First-principles data

r2SCAN ΔSCF on HSE06 geometries run on amorphous ZrO2 on amorphous Al2O3, O atom (bonded to 4 Zr at 2.10 to 2.43 Å; 1.1 Å into the amorphous ZrO2 from the interface) in a stack (remark: atoms' shifts narrowly missed their lab check; one small model of the interface) finished: O 1s binding energy shift relative to the average inside the amorphous ZrO2 = 0.55 eV
r²SCAN run on amorphous In-Zn oxide (In:Zn = 1:1), O atom (bonded to 3 In and 1 Zn; 3.52 Å from the defect) at an O vacancy (charge +2; the missing O was bonded to 4 In; nearest metals In at 2.1 Å, In at 2.3 Å, In at 2.3 Å, In at 2.6 Å and Zn at 3.0 Å) (remark: not checked against measurements; a learned potential made the glass; without the cell's charged background, about 0.2 eV higher per unit of positive charge; with the core hole its sign may differ) finished: initial-state O 1s binding energy relative to the average for oxygen in the defect-free film = 0.24 eV, O 1s binding energy shift in the initial-state approximation, relative to the same atom without the defect = -0.29 eV
r2SCAN+rVV10//rev-vdW-DF2 run on adsorbed NHNH on N/Ti-terminated TiN(100) (remark: the same calculation in rev-vdW-DF2 missed its lab check) finished: adsorption energy, with more negative values meaning stronger binding = -2.30 eV, E_f (vs. NH3(g), H2(g)) = 1.28 eV
PBEsol run on β-gallium oxide, Ti at an interstitial site, in the lowest-energy configuration along its migration path (remark: a rival form or path lies close; not checked against measurements) finished: lowest principal elastic dipole moment at charge +4 and E_F = E_v (positive sign: defect expands the lattice) = 1.1 eV, intermediate principal value of the force dipole tensor (elastic dipole, positive for dilation of the crystal) in the +4 charge state, E_F at the valence band top = 16.4 eV, largest principal elastic dipole component, q = +4, Fermi level referenced to and set at the VBM (positive sign for lattice dilation) = 27.3 eV
rev-vdW-DF2 run on surface reaction CH2CHCH* + O* ⟶ CH2CHC* + OH* on the Ir(211) slab (remark: not checked against measurements) finished: energy change of the surface reaction, each species adsorbed on its own = 0.00 eV
rev-vdW-DF2 run on CHCHCC/Cu(111) finished: adsorbate net charge from Bader charge analysis = -0.92 e, adsorbate-induced work function change, one adsorbate per 0.9 nm² = -0.40 eV, highest unscaled harmonic adsorbate frequency ω_max = 3008 cm⁻¹
rev-vdW-DF2//r2SCAN+rVV10 run on AlF3/α-AlF3(01-12) with one AlF3 unit added, reaction Al(SCH3)2* + F* + CH3SH(g) → Al(SCH3)3* + HF(g) at the added Al atom (originally bonded to 5 F), surface area of 1.92 nm² per cell (remark: not checked against measurements) finished: reaction energy of ligand uptake = 0.82 eV
HSE06 on r2SCAN+rVV10 geometries run on 5-layer stack of BN in Ab Bc Ca Ab Ca stacking, site letters run upward through the stack, cations lowercase and anions uppercase (remark: not checked against measurements) finished: calculated band gap = 5.38 eV
transition-state theory on r2SCAN+rVV10 run on Ge(111):Cl (1 Cl per top Ge), etch step (*Ge)3GeCl + NH3(g) → (*Ge)3Ge(NH2) + HCl(g) (NH3 replacing Cl), simulation cell of 1.25 nm² (remark: this method missed its lab check on barriers; other bonds change too) finished: common logarithm of the rate in s⁻¹ per empty site for crossing the barrier from the gas at 1 Torr and 25 °C = -6.5, common logarithm of the rate in s⁻¹ per empty site for crossing the barrier from the gas at 1 Torr and 250 °C = -3.0, common logarithm of the rate in s⁻¹ per empty site for crossing the barrier from the gas at 1 Torr and 600 °C = -1.0, log₁₀ of the surface reaction rate constant k (s⁻¹) from the adsorbed state at 25 °C = 0.0
scalar-relativistic r2SCAN run on magnesium–lutetium neutral-atom pair in isolation, lowest state found, φ defined by V(r) = (Z_1Z_2e²/4πε_0r)φ(r) (remark: not checked against measurements) finished: screening function at r = 0.25 Å = 0.166, screening function at r = 0.3 Å = 0.127, screening function at r = 0.35 Å = 0.0979, screening function at r = 0.4 Å = 0.0773, screening function at r = 0.45 Å = 0.0620, screening function at r = 0.5 Å = 0.0501
r²SCAN run on amorphous In-Ga-Zn oxide (In:Ga:Zn = 1:3:2), In atom (bonded to 5 O and 1 H; to 5 O without the defect; 1.82 Å from the defect) at an O vacancy holding one H (charge -1; as H on metal; the missing O was bonded to 1 In and 2 Ga; nearest metals Ga at 1.5 Å, Ga at 1.7 Å, In at 2.7 Å, Zn at 3.1 Å and In at 3.5 Å) (remark: not checked against measurements; a learned potential made the glass; metals trap two of the electrons, and in HSE06 such forms are almost never as stable as charge +1; without the cell's charged background, about 0.2 eV higher per unit of positive charge; with the core hole its sign may differ) finished: initial-state In 1s binding energy relative to the average for indium in the defect-free film = 0.03 eV, In 1s binding energy shift in the initial-state approximation, relative to the same atom without the defect = -0.27 eV
transition-state theory on HSE06-D3(BJ)//r2SCAN+rVV10 with a CCSD(T) cluster correction run on otherwise H-passivated Si(001)-2×1 surface, reaction SbH3(g) → SbH2* + H* (dissociative adsorption) at the two atoms of one dimer (bare Si and bare Si), A = 2.36 nm² per surface cell (remark: r2SCAN+rVV10 missed its lab check on barriers) finished: lg(r/s⁻¹) per free surface site, gas → TS, 1 Torr, 400 °C = 4.2, lg(r/s⁻¹) per free surface site, gas → TS, 1 Torr, 600 °C = 3.9, lg(r/s⁻¹) per free surface site, gas → TS, 1 Torr, 800 °C = 3.8, lg(r/s⁻¹) per free surface site, gas → TS, 1 Torr, 1000 °C = 3.7, log10 k (s⁻¹) for barrier crossing from the adsorbed state, 400 °C = 9.4, log10 k (s⁻¹) for barrier crossing from the adsorbed state, 600 °C = 10.2
PBEsol run on 4H-SiC (P63mc), Ru on C's site, 4H polytype, quasi-cubic (k) C site, neutral (remark: from a small supercell, whose images affect the defect strongly) finished: radial distance R of the 4 nearest Si atoms from Ru = 2.16 Å, spring constant along the Ru–Si axis for each of the 4 nearest Si atoms = 19.6 eV/Å²
r²SCAN run on InGaZnO4 with an amorphous structure, O atom (neighbours Ga at 1.84 Å (which has 5 O), Ga at 1.85 Å (4 O), Zn at 1.91 Å (4 O)), defect-free, melt-quenched sample 7 (remark: not checked against measurements; a learned potential made the glass) finished: initial-state O 1s binding energy relative to the average for oxygen in the defect-free film = 0.47 eV
r²SCAN run on aluminum, Mo substitutional (remark: the same calculation in PBEsol missed its lab check) finished: relaxation volume ΔV_rel = -2.8 Å³, slope of the defect formation energy versus biaxial strain in the (111) plane (tensile positive) = 19 meV/%, strain derivative of the defect formation energy under uniaxial tension along [100] = 6 meV/%
r2SCAN+rVV10 run on amorphous Si40C44H60 (SiC:H, [H] = 42 at.%), reaction Si-C + NH3 → Si-NH2 + H-C of one molecule with one Si-C bond, at one 1.91 Å bond picked for a low transition state and for a low product, with the attacked Si bonded to 1 H and 3 C, and the leaving C to 1 H and 3 Si at angles of 101°, 103° and 131° to the bond, at the transition state (remark: the glass is a bond-switching model) finished: imaginary frequency ν‡ with the rest of the glass network frozen = 173 cm⁻¹, Si–C distance for the scissile bond (attacked to departing atom) = 2.89 Å, internuclear distance r between the attacked silicon and the nitrogen of the attacking molecule = 1.94 Å, distance between the N of the molecule and the transferred H = 1.03 Å, internuclear distance r from the migrating H to the leaving-group C = 2.21 Å